Simulation summary

Compound; System; Functional; Remark; Result
gas-phase abstraction Si(CH3)3(N(CH3)2) + CH3 → Si(CH3)3(N(CH2)(CH3)) + CH4; -; r2SCAN-D4//ωB97X-D3(BJ); the same calculation in ωB97M-V missed its lab check on activation energies; activation enthalpy at 298 K (from separated reactants, doublet path) 15.3 kJ/mol
wz-AlN with a cation-site Gd concentration of 41.7%; stress-free, one quasi-random Al28Gd20N48 cell, uniform polarization reversal through the layered hexagonal structure; r2SCAN+rVV10; -; "spontaneous polarization (half the charge switched along c) 102.2 μC/cm²; mean travel of the anions relative to the cations 1.144 Å; effective charge of an anion over its travel -2.99 e"